First-principles data

monoclinic HfO2(001) after amination to coverages of 3.8 nm⁻² bridging NH2 and 3.8 nm⁻² bridging OH, reaction N-H* + Ru(tmm)(CO)3 → N-Ru(CO)3(tmm·H)* (Ru(tmm)(CO)3 = tricarbonyl(trimethylenemethane)ruthenium), 1.06 nm² slab cell, gas phase at 10 Pa by transition-state theory on HSE06-D3(BJ)//r2SCAN+rVV10 (remark: r2SCAN+rVV10 missed its lab check on sticking probabilities; a lower, reacted state exists; the slab has a lower form; with estimated vibrations) => log10 of the first-order rate constant for reaction of the adsorbed species, in s⁻¹, at 250 °C -1.5
bare TiN(100), reaction C4H10N* + H2 → BuNH2 + H* at a full inhibitor layer of butylamine (bound by BuNH2 → C4H10N* + ½ H2; 5.6 per nm²), 1.78 nm² cell by r2SCAN+rVV10 => H–N separation at the saddle point for the bond that forms 1.57 Å, transition-state distance of the cleaved H-H bond 0.87 Å, lower bound on ν_imag of the transition state 490 cm-1
a-SiO2 with a surface OH coverage of 4.1 per nm², reaction O-[C3H9Si]* + SiH2I2 → O-SiH2I* + [C3H9Si]I at a full inhibitor layer of (dimethylamino)trimethylsilane (bound by SiMe3(NMe2) + H* → SiC3H9* + C2H7N; 2.8 per nm²), less one molecule per cell,, simulation cell cross-section 1.45 nm² by r2SCAN+rVV10 (remark: not checked against measurements; one patch of a glass that a learned potential made; the slab has a lower form) => energy of the transition state with respect to the separated reactants 1.84 eV, activation energy Ea referenced to the adsorbed state 2.35 eV, reaction energy from the separated reactants to the adsorbed products -0.19 eV, reaction energy from the separated reactants to the separated products 0.05 eV
W (110), bare, Mo(C6H6)2 adsorbed on a full inhibitor layer of aniline (bound by aniline → C6H6N* + ½ H2; 2.7 per nm²), less one molecule per cell,, 1.48 nm² slab cell, gas phase at 10 Pa by transition-state theory on optB88-vdW//r2SCAN+rVV10 (remark: not checked against measurements; a structure isn't fully relaxed; with estimated vibrations) => log10 of the equilibrium fractional coverage by the intact molecule at 250 °C, ignoring reactions -2.9